Calculated properties

film of CaMnO₃(010) [Pnma] on WO₃(001) [P4/nmm]
functional: r2SCAN+rVV10 with HSE06 band edges
valence band step from WO₃ to CaMnO₃: 0.496 eV
conduction band step from WO₃ to CaMnO₃: 0.741 eV

film of NaErS₂(0001) [R3̄m] on AgCd₂GaS₄(010) [Pmn2₁]
functional: r2SCAN+rVV10 with HSE06 band edges
remark: 4f levels left out
valence band step from AgCd₂GaS₄ to NaErS₂: -0.214 eV
conduction band step from AgCd₂GaS₄ to NaErS₂: 0.699 eV

P42/nmc HfO2(001) on Fd-3m MgAl2O4(100)
functional: r2SCAN+rVV10 with HSE06 band edges
valence band step from MgAl₂O₄ to HfO₂: 0.945 eV
conduction band step from MgAl₂O₄ to HfO₂: -0.0209 eV

film of AgInO₂(011̄2) [R3̄m] on SnO₂(100) [P4₂/mnm], lattice match 3
functional: r2SCAN+rVV10 with HSE06 band edges
valence band step from SnO₂ to AgInO₂: 1.67 eV
conduction band step from SnO₂ to AgInO₂: 0.439 eV

film of NaMgAs(001) [P4/nmm] on HfS₃(001) [P2₁/m]
functional: r2SCAN+rVV10 with HSE06 band edges
valence band step from HfS₃ to NaMgAs: 0.797 eV
conduction band step from HfS₃ to NaMgAs: 0.615 eV

film of AgScO₂(0001) [R3̄m] on WS₂(0001) [P6₃/mmc]
functional: r2SCAN+rVV10 with HSE06 band edges
valence band step from WS₂ to AgScO₂: 0.590 eV
conduction band step from WS₂ to AgScO₂: 2.61 eV

film of SiO₂(100) [I4̄2d] on Lu₂Ti₂O₇(110) [Fd3̄m], lattice match 2
functional: r2SCAN+rVV10 with HSE06 band edges
valence band step from Lu₂Ti₂O₇ to SiO₂: -2.89 eV
conduction band step from Lu₂Ti₂O₇ to SiO₂: 0.665 eV

film of Na₃P(0001) [P6₃/mmc] on AgCoO₂(0001) [P6₃/mmc]
functional: r2SCAN+rVV10 with HSE06 band edges
valence band step from AgCoO₂ to Na₃P: 0.374 eV
conduction band step from AgCoO₂ to Na₃P: -1.26 eV

film of AgGaS₂(101) [I4̄2d] on AlInP₂(100) [P4̄m2] [zincblende (110)]
functional: r2SCAN+rVV10 with HSE06 band edges
valence band step from AlInP₂ to AgGaS₂: -0.334 eV
conduction band step from AlInP₂ to AgGaS₂: -0.249 eV

film of Lu₂O₃(110) [Ia3̄] on Sr₂SnS₄(100) [Ama2]
functional: r2SCAN+rVV10 with HSE06 band edges
valence band step from Sr₂SnS₄ to Lu₂O₃: 0.385 eV
conduction band step from Sr₂SnS₄ to Lu₂O₃: 2.51 eV

film of CuGaSe₂(101) [I4̄2d] on ZnWO₄(010) [P2/c]
functional: r2SCAN+rVV10 with HSE06 band edges
valence band step from ZnWO₄ to CuGaSe₂: 2.65 eV
conduction band step from ZnWO₄ to CuGaSe₂: -0.338 eV

film of BaGeO₃(001) [P2₁2₁2₁] on BN(0001) [P6₃/mmc]
functional: r2SCAN+rVV10 with HSE06 band edges
valence band step from BN to BaGeO₃: -0.906 eV
conduction band step from BN to BaGeO₃: -0.918 eV

film of MgI₂(0001) [P3̄m1] on Bi₂Se₃(0001) [R3̄m]
functional: r2SCAN+rVV10 with HSE06 band edges
valence band step from Bi₂Se₃ to MgI₂: -0.937 eV
conduction band step from Bi₂Se₃ to MgI₂: 2.98 eV

film of ZrGeO₄(001) [I4₁/a] on AgYTe₂(001) [P4̄2₁m]
functional: r2SCAN+rVV10 with HSE06 band edges
valence band step from AgYTe₂ to ZrGeO₄: -3.98 eV
conduction band step from AgYTe₂ to ZrGeO₄: 0.400 eV

film of CsS(010) [Immm] on Ca₂V₂O₇(001) [P1̄]
functional: r2SCAN+rVV10 with HSE06 band edges
valence band step from Ca₂V₂O₇ to CsS: 3.11 eV
conduction band step from Ca₂V₂O₇ to CsS: 1.31 eV

film of MoO₃(100) [Pnma] on ZrO₂(100) [P4₂/nmc]
functional: r2SCAN+rVV10 with HSE06 band edges
valence band step from ZrO₂ to MoO₃: -1.88 eV
conduction band step from ZrO₂ to MoO₃: -4.37 eV

P4/nmm LaCuOSe(102) on P4mm BaTiO3(100)
functional: r2SCAN+rVV10 with HSE06 band edges
valence band step from BaTiO₃ to LaCuOSe: 2.38 eV
conduction band step from BaTiO₃ to LaCuOSe: 1.72 eV

P42/mnm TiO2(110) on Imma Ca3GeO(110)
functional: r2SCAN+rVV10 with HSE06 band edges
valence band step from Ca₃GeO to TiO₂: -3.33 eV
conduction band step from Ca₃GeO to TiO₂: -0.564 eV

film of Ag₂SeO₄(011) [Fddd] on BaZrO₃(110) [Pm3̄m]
functional: r2SCAN+rVV10 with HSE06 band edges
valence band step from BaZrO₃ to Ag₂SeO₄: -0.371 eV
conduction band step from BaZrO₃ to Ag₂SeO₄: -3.02 eV

film of ZnSb(010) [Pbca] on Ba₂ZnN₂(001) [I4/mmm]
functional: r2SCAN+rVV10 with HSE06 band edges
valence band step from Ba₂ZnN₂ to ZnSb: -0.245 eV
conduction band step from Ba₂ZnN₂ to ZnSb: -0.764 eV

film of KAuO₂(011) [Pmmm] on MgO(100) [Fm3̄m], lattice match 2
functional: r2SCAN+rVV10 with HSE06 band edges
valence band step from MgO to KAuO₂: -0.0967 eV
conduction band step from MgO to KAuO₂: -3.89 eV

Pmn21 Cu2ZnSiS4(010) on Fm-3m LiI(110), fit 2
functional: r2SCAN+rVV10 with HSE06 band edges
valence band step from LiI to Cu₂ZnSiS₄: 0.914 eV
conduction band step from LiI to Cu₂ZnSiS₄: -1.35 eV

film of GdVO₄(100) [I4₁/amd] on MoTe₂(0001) [P6₃/mmc]
functional: r2SCAN+rVV10 with HSE06 band edges
remark: 4f levels left out
valence band step from MoTe₂ to GdVO₄: -3.45 eV
conduction band step from MoTe₂ to GdVO₄: -0.195 eV

film of CaTe(100) [Fm3̄m] on BaSi₂O₅(100) [Pnma]
functional: r2SCAN+rVV10 with HSE06 band edges
valence band step from BaSi₂O₅ to CaTe: 3.92 eV
conduction band step from BaSi₂O₅ to CaTe: -0.741 eV

Fm-3m Li2S(111) on F-43m InP(111)B, fit 2
functional: r2SCAN+rVV10 with HSE06 band edges
valence band step from InP to Li₂S: -1.20 eV
conduction band step from InP to Li₂S: 1.74 eV

film of ZrO₂(001) [P4₂/nmc] on BaSe(100) [Fm3̄m], lattice match 2
functional: r2SCAN+rVV10 with HSE06 band edges
valence band step from BaSe to ZrO₂: -3.08 eV
conduction band step from BaSe to ZrO₂: -0.0558 eV

film of BaI₂(100) [Pnma] on BiGaO₃(001) [Pcca]
functional: r2SCAN+rVV10 with HSE06 band edges
valence band step from BiGaO₃ to BaI₂: 0.753 eV
conduction band step from BiGaO₃ to BaI₂: 1.71 eV

film of La₂Hf₂O₇(110) [Fd3̄m] on Sb₂Te₂Se(0001) [R3̄m]
functional: r2SCAN+rVV10 with HSE06 band edges
valence band step from Sb₂Te₂Se to La₂Hf₂O₇: -1.75 eV
conduction band step from Sb₂Te₂Se to La₂Hf₂O₇: 3.94 eV

film of La₂O₂Se(011̄1) [P3̄m1] on BaTiO₃(100) [Amm2]
functional: r2SCAN+rVV10 with HSE06 band edges
valence band step from BaTiO₃ to La₂O₂Se: 1.57 eV
conduction band step from BaTiO₃ to La₂O₂Se: 1.31 eV

C2/c Bi2Se3O10(11-1) on F-43m AlSb(110)
functional: r2SCAN+rVV10 with HSE06 band edges
valence band step from AlSb to Bi₂Se₃O₁₀: -3.01 eV
conduction band step from AlSb to Bi₂Se₃O₁₀: 0.124 eV

film of Sc₂Te₃(001) [Fddd] on Ge(110) [Fd3̄m]
functional: r2SCAN+rVV10 with HSE06 band edges
valence band step from Ge to Sc₂Te₃: -0.110 eV
conduction band step from Ge to Sc₂Te₃: -0.452 eV

film of BaSiN₂(010) [Cmce] on Si(110) [Fd3̄m]
functional: r2SCAN+rVV10 with HSE06 band edges
valence band step from Si to BaSiN₂: -0.0694 eV
conduction band step from Si to BaSiN₂: 2.95 eV